{"formula": "Sr2CeIrO6(010) surface", "sg": "P2_1/c", "case": "t_film = 5.8 Å", "xc": "DFT-HSE06", "ionization potential (IP) [eV]": 4.7}